formula & system & method & remark & result \\
\hline
free pair of neutral argon and chromium atoms & state: lowest found, energy reference: free atoms & scalar-relativistic r2SCAN & not checked against measurements & interaction potential at an internuclear distance of 1.8 Å 3.758 eV; interaction potential at an internuclear distance of 2 Å 1.739 eV; interaction potential at an internuclear distance of 2.2 Å 0.837 eV; interaction potential at an internuclear distance of 2.4 Å 0.424 eV; interaction potential at an internuclear distance of 2.6 Å 0.224 eV; interaction potential at an internuclear distance of 2.8 Å 0.120 eV \\
an adatom of Ti on free-standing monolayer WS2 (2H) under 4% biaxial tension & - & rev-vdW-DF2 & not checked against measurements & neutral defect formation energy (hcp titanium reference) 1.98 eV \\
InGaZnO4 (R3m) with Ge on 6.25% of the Ga sites (7.7×10²⁰ cm⁻³) & crystal with Ga and Zn in separate layers, periodic array of neutral dopants, at the undoped r2SCAN lattice, no spin-orbit coupling & LAK on r2SCAN geometries & not checked against measurements & height of the Fermi level above the conduction band bottom 0.974 eV \\
bond-breaking step Al(N(CH$_3$)$_2$)Br$_2$_ads → Al(N(CH$_3$)$_2$)Br_ads + Br_ads on the Al/Sc-terminated Al$_3$Sc(111) slab & - & r2SCAN+rVV10//rev-vdW-DF2 & the same calculation in rev-vdW-DF2 missed its lab check & activation energy (E$_a$) relative to the adsorbed reactant state 0.11 eV; E$_{TS}$ relative to the gas-phase reactant -2.05 eV \\